First-principles data

With r²SCAN+rVV10, we obtain for a Sb dopant on a Te site in Cu2NaKTe2 (#164) (1 out of 8) a substitution energy of 1.27 eV.

Calculations on Pd substituting for Ag in Nb2MoRu4Ag (P4/mmm) (1 in 4) with PET-OMAD-S (machine-learned potential) yield a substitution energy of -0.78 eV.

Calculations on an In dopant on an Al site (4-fold site) in Al4PtCa (#11) (1 out of 16) with r2SCAN yield a substitution energy of 0.66 eV.

With PET-OMat-S (machine-learned potential), we obtain for a Fe dopant on a Pt site in 1T-PtSe2 (#164) (1 out of 9) (remark: doubtful: it includes the strain energy of another functional's geometry) a substitution energy of 0.61 eV.

Calculations on a Si dopant on an In site in CrVO4-type InPO4 (#63) (1 out of 6) with r2SCAN yield a substitution energy of 1.22 eV.

With PBEsol, we obtain for a Cl dopant on a Se site (site 1 of 2) in Y8C3NSe4 (#166) (1 out of 8) a substitution energy of -0.08 eV.

Calculations on Al substituting for Zn in ZnO2 (Pa-3) (1 in 16) with AM05 (remark: doubtful: it includes the strain energy of another functional's geometry) yield a substitution energy of -1.86 eV.

With SevenNet-0 (machine-learned potential), we obtain for a Co dopant on a Ni site in NiRb2Br4Cl2 (#139) (1 out of 4) a substitution energy of -0.05 eV.

Calculations on a Pb dopant on a Sn site in Bi2SnZn (#122) (1 out of 8) with r2SCAN yield a substitution energy of 0.19 eV.

With PBEsol, we obtain for a Ta dopant on a Ti site in AuRuTi2 (#123) (1 out of 16) a substitution energy of 0.68 eV.

With MS1, we obtain for Br substituting for Te (site 5 of 5) in MgHg4Te5 (Cm) (1 in 15) (remark: doubtful: it includes the strain energy of another functional's geometry) a substitution energy of -0.34 eV.

Calculations on an As dopant on a Ge site (site 4 of 5) in SnGe5 (#186) (1 out of 40) with r²SCAN+rVV10 (remark: doubtful) yield a substitution energy of 0.38 eV.

Calculations on an Ir dopant on an In site (6-fold site) in In3Pt2 (#164) (1 out of 18) with MACE-MPA-0 (machine-learned potential) yield a substitution energy of 1.58 eV.

Calculations on Cd substituting for Pb (14-fold site) in Li8Pb3 (C2/m) (1 in 9) with r2SCAN yield a substitution energy of 0.63 eV.

Calculations on an Ag dopant on an Au site in AuBe12 (#139) (1 out of 4) with SevenNet-l3i5 (machine-learned potential) yield a substitution energy of 0.39 eV.

Calculations on a P dopant on a S site (site 2 of 3) in Sn4Ge4S3Se5 (#6) (1 out of 6) with LDA (remark: doubtful: it includes the strain energy of another functional's geometry) yield a substitution energy of 1.48 eV.

Calculations on an In dopant on a Ge site in TiHf2GeO8 (#65) (1 out of 4) with MACE-MPA-0+D3(BJ) (machine-learned potential) yield a substitution energy of 0.86 eV.

Calculations on a Cr dopant on a Fe site in FeCu3Se4 (#215) (1 out of 4) with r2SCAN yield a substitution energy of -0.62 eV.

With r2SCAN, we obtain for Bi substituting for Te (site 6 of 7) in ScGeSb3Te7 (P3m1) (1 in 28) (remark: doubtful: it includes the strain energy of another functional's geometry) a substitution energy of 1.11 eV.

With rVV10, we obtain for a Ge dopant on a Ga site in GaInSSe (#12) (1 out of 6) a substitution energy of 1.09 eV.

With PET-OMat-S (machine-learned potential), we obtain for Al substituting for In (site 1 of 3) in ScIn3GaN5 (Imm2) (1 in 15) a substitution energy of -2.75 eV.

With SevenNet-0 (machine-learned potential), we obtain for an As dopant on a Se site in CuGePSe (#160) (1 out of 13) a substitution energy of 0.69 eV.

Calculations on Si substituting for Sn in IrSn (P-3m1) (1 in 18) with HSE06 (remark: doubtful: it includes the strain energy of another functional's geometry) yield a substitution energy of -0.89 eV.

Calculations on an In dopant on a Cd site (site 2 of 5) in ZnCd5S3Te3 (#8) (1 out of 15) with HSE06 (remark: doubtful) yield a substitution energy of 1.22 eV.